{"formula": "Zr₂₃NbN₁₂", "sg": "Pmm2", "xc": "r²SCAN", "calculated band gap [eV]": 0.0}
{"formula": "Zn₂Ti₃O₈", "sg": "P6₃mc", "xc": "DD-r2SCANH with spin-orbit coupling", "calculated band gap [eV]": 4.5}